Calculated properties

GGA-PBEsol predicts that TiSiN2O in Cc, monoclinic has a density of 2.823 g/cm3, a mean nearest-neighbor separation of 1.711 angstrom, a lattice parameter a of 9.552 angstrom, a unit-cell parameter b of 5.807 angstrom, a c-axis lattice parameter of 5.089 angstrom and a cell angle beta (conventional cell) of 90.11 degrees. DFT-LDA predicts that Rb2TeBr5Cl in I4mm, tetragonal has a density of 4.402 g/cm3, a mean nearest-neighbor separation of 2.861 angstrom, a lattice parameter a of 7.346 angstrom, a c-axis lattice parameter of 10.25 angstrom, a mean Cl NN distance of 2.538 angstrom and a mean Br NN distance of 2.677 angstrom. GGA-PBEsol predicts that NaLi2N3O6 in Imm2, orthorhombic has a density of 2.168 g/cm3, a mean nearest-neighbor separation of 1.510 angstrom, a lattice parameter a of 5.156 angstrom, a unit-cell parameter b of 9.891 angstrom, a c-axis lattice parameter of 5.253 angstrom and an average bond length from Na to its 7 closest atoms of 2.405 angstrom. GGA-PBE gives Zn2SiGeAs4 in I-4, tetragonal a density of 4.825 g/cm3, a mean nearest-neighbor separation of 2.428 angstrom, a lattice parameter a of 5.711 angstrom, a c-axis lattice parameter of 11.21 angstrom, an average bond length from Ge to its 4 closest atoms of 2.478 angstrom and an average bond length from Si to its 4 closest atoms of 2.398 angstrom. GGA-PBEsol gives BaSrBi5Sb in P4/mmm a density of 9.197 g/cm3, a mean nearest-neighbor separation of 3.494 angstrom, a lattice parameter a of 4.941 angstrom, a c-axis lattice parameter of 10.29 angstrom, an average bond length from Bi to its 12 closest atoms of 3.539 angstrom and an average bond length from Sb to its 12 closest atoms of 3.559 angstrom. r²SCAN gives AgPb in Pm-3m, cubic a density of 10.97 g/cm3, a mean nearest-neighbor separation of 3.141 angstrom, an average bond length from Pb to its 8 closest atoms of 3.141 angstrom and an average bond length from Ag to its 8 closest atoms of 3.141 angstrom. GGA-PBEsol predicts that SnSiGe2 in Cm, monoclinic has a density of 4.946 g/cm3, a mean nearest-neighbor separation of 2.453 angstrom, a lattice parameter a of 7.090 angstrom, a unit-cell parameter b of 12.29 angstrom, a c-axis lattice parameter of 6.753 angstrom and a cell angle beta (conventional cell) of 90.01 degrees. r²SCAN gives In5AlN6 in P2/m a density of 7.922 g/cm3, a mean nearest-neighbor separation of 2.237 angstrom, a lattice parameter a of 5.607 angstrom, a unit-cell parameter b of 3.229 angstrom, a c-axis lattice parameter of 7.931 angstrom and a cell angle beta (conventional cell) of 90.04 degrees. GGA-PBEsol predicts that NiAg3 in Pm-3m, cubic has a density of 10.55 g/cm3, a mean nearest-neighbor separation of 2.771 angstrom, a lattice parameter a of 3.919 angstrom, an average bond length from Ni to its 12 closest atoms of 2.771 angstrom and an average bond length from Ag to its 12 closest atoms of 2.771 angstrom. GGA-PBEsol gives In3Ga2Al3P3N5 in Cm a density of 4.827 g/cm3, a mean nearest-neighbor separation of 2.060 angstrom, a lattice parameter a of 23.18 angstrom, a unit-cell parameter b of 3.534 angstrom, a c-axis lattice parameter of 6.132 angstrom and a cell angle beta (conventional cell) of 94.72 degrees. GGA-PBEsol gives Ga2Al2PNSb2 in P2, monoclinic a density of 4.764 g/cm3, a mean nearest-neighbor separation of 2.206 angstrom, a lattice parameter a of 5.484 angstrom, a unit-cell parameter b of 5.386 angstrom, a c-axis lattice parameter of 5.687 angstrom and a cell angle beta (conventional cell) of 90.97 degrees. GGA-PBEsol predicts that Ca12Si3GeO4 in Pmm2 has a density of 2.858 g/cm3, a mean nearest-neighbor separation of 2.485 angstrom, a lattice parameter a of 6.593 angstrom, a unit-cell parameter b of 9.338 angstrom, a c-axis lattice parameter of 6.622 angstrom and an average bond length from Si to its 12 closest atoms of 3.306 angstrom. r²SCAN gives Si4GeC3 in P-43m, cubic a density of 3.626 g/cm3, a mean nearest-neighbor separation of 1.995 angstrom, a lattice parameter a of 4.660 angstrom, an average bond length from Ge to its 4 closest atoms of 2.193 angstrom and an average bond length from C to its 4 closest atoms of 1.967 angstrom. GGA-PBEsol gives Li2H4O2BrCl in P2_1/m, monoclinic a density of 2.387 g/cm3, a mean nearest-neighbor separation of 1.442 angstrom, a lattice parameter a of 5.455 angstrom, a unit-cell parameter b of 7.622 angstrom, a c-axis lattice parameter of 5.530 angstrom and a cell angle beta (conventional cell) of 90.75 degrees. GGA-PBE predicts that Na6AuAgO4 in Cmmm, orthorhombic has a density of 3.767 g/cm3, a mean nearest-neighbor separation of 2.173 angstrom, a lattice parameter a of 13.86 angstrom, a unit-cell parameter b of 13.94 angstrom, a c-axis lattice parameter of 4.625 angstrom and an average bond length from Ag to its 2 closest atoms of 2.032 angstrom. r²SCAN predicts that In8SbPAs6 in Cm, monoclinic has a density of 5.453 g/cm3, a mean nearest-neighbor separation of 2.630 angstrom, a lattice parameter a of 15.04 angstrom, a unit-cell parameter b of 8.683 angstrom, a c-axis lattice parameter of 7.521 angstrom and a cell angle beta (conventional cell) of 109.5 degrees. DFT-LDA predicts that TeMoO6 in P4/mmm, tetragonal has a density of 4.982 g/cm3, a mean nearest-neighbor separation of 1.876 angstrom, a lattice parameter a of 5.320 angstrom, a c-axis lattice parameter of 3.764 angstrom and an average bond length from Te to its 5 closest atoms of 1.886 angstrom. GGA-PBE predicts that Ga3Al2PSb3As in Cm, monoclinic has a density of 4.573 g/cm3, a mean nearest-neighbor separation of 2.516 angstrom, a lattice parameter a of 21.93 angstrom, a unit-cell parameter b of 4.229 angstrom, a c-axis lattice parameter of 5.976 angstrom and a cell angle beta (conventional cell) of 105.8 degrees. r²SCAN predicts that MgCd3O4 in Pm-3m has a density of 7.080 g/cm3, a mean nearest-neighbor separation of 2.319 angstrom, a lattice parameter a of 4.639 angstrom, an average bond length from Mg to its 6 closest atoms of 2.319 angstrom and an average bond length from Cd to its 6 closest atoms of 2.319 angstrom. GGA-PBE predicts that Mg10ZnCdO12 in P-1, triclinic has a density of 4.235 g/cm3, a mean nearest-neighbor separation of 2.120 angstrom, a lattice parameter a of 6.092 angstrom, a unit-cell parameter b of 6.095 angstrom, a c-axis lattice parameter of 8.066 angstrom and an average bond length from Zn to its 6 closest atoms of 2.193 angstrom. r²SCAN predicts that SrPbNb2O6 in Fm-3m, cubic has a density of 7.218 g/cm3, a mean nearest-neighbor separation of 2.192 angstrom, a lattice parameter a of 8.096 angstrom, an average bond length from Pb to its 12 closest atoms of 2.862 angstrom and an average bond length from Sr to its 12 closest atoms of 2.862 angstrom. GGA-PBEsol gives CaBrCl in P2/m, monoclinic (remark: doubtful: the cell's symmetry or starting geometry may have kept it from a lower structure) a density of 2.853 g/cm3, a lattice parameter a of 6.538 angstrom, a unit-cell parameter b of 4.225 angstrom and a c-axis lattice parameter of 6.568 angstrom. GGA-PBEsol predicts that Pb2ZrTiO6 in Fm-3m, cubic has a density of 8.251 g/cm3, a mean nearest-neighbor separation of 2.144 angstrom, a lattice parameter a of 8.056 angstrom and an average bond length from Pb to its 12 closest atoms of 2.849 angstrom. PBE+D3(BJ) predicts that MoO3 in Ama2, orthorhombic has a density of 3.847 g/cm3, a mean nearest-neighbor separation of 1.754 angstrom, a unit-cell parameter b of 9.335 angstrom and an average bond length from Mo to its 4 closest atoms of 1.800 angstrom. Measurements on MoO3 (molybdite, orthorhombic, Pnma) find a density of 4.692 g/cm³ (294 K).